Simulation summary

Q: What does HSE06 give for Rb2PbSe2 (Ibam) (on the lattice of Rb2PbTe2)?
A: The calculated band gap is 2.07 eV.

Q: What does r2SCAN give for Cu₂AuGaSe₄ (#121) (+1% (100) biaxial strain)?
A: The calculated band gap is 0.00 eV.

Task: estimate the HSE06 result for K₂GeBr₆ (#87).
Answer: calculated band gap 2.05 eV

Q: What does r2SCAN give for Mn2B (I4/mcm) (at 4 GPa)?
A: The calculated band gap is 0.00 eV.
Measurements on Mn2B (phase not stated) at ambient pressure find a band gap of 0 eV (a metal, no gap).

Q: What does optPBE-vdW give for LaPd₂Al₂ (#129) (+1.5% (001) biaxial strain)?
A: The calculated band gap is 0.00 eV.

Q: What does M05-2X give for RhSnTe (#14) (under 1.5 GPa)?
A: The calculated band gap is 2.73 eV.

Task: estimate the RS-DDH result for KVCl₆ (#216) (+1% axial strain in the [111] direction).
Answer: calculated band gap 2.77 eV

Task: estimate the LDA result for ordered InP₀.₂As₀.₈ (#139).
Answer: calculated band gap 0.00 eV

Q: What does rVV10 give for CS₂ (#136) (under 4 GPa)?
A: The calculated band gap is 1.74 eV.

Task: estimate the HSE06 result for Mn₃Ag₅ (#10).
Answer: calculated band gap 0.00 eV

Q: What does TM give for V₄O₉ (#62) (+1.5% axial strain in the [010] direction)?
A: The calculated band gap is 0.00 eV.

Task: estimate the GW (G0W0 from r2SCAN) result for Zn₃S₂Se (#186) (under 2 GPa).
Answer: calculated band gap 3.18 eV

Task: estimate the HSE06 result for Cs₃GeSb₃ (#8).
Answer: calculated band gap 0.42 eV

Task: estimate the PBEsol result for Tl₂BaPb₂Te₄ (#12).
Answer: calculated band gap 0.49 eV

Task: estimate the PBEsol result for Pd₅Al (#65).
Answer: calculated band gap 0.00 eV

Task: estimate the PBEsol0 result for CSi₅ (#155).
Answer: calculated band gap 1.43 eV